Computed values

At the ωB97M-V//PBE0-D3(BJ) level, the gas-phase reaction [ZnHMe]2 → 2 ZnHMe (remark: not checked against measurements) shows a Gibbs energy of reaction at 298 K and 1 bar of -3 kJ/mol, a Gibbs energy of reaction at 500 K and 1 bar of -31 kJ/mol and a Gibbs energy of reaction at 700 K and 1 bar of -59 kJ/mol.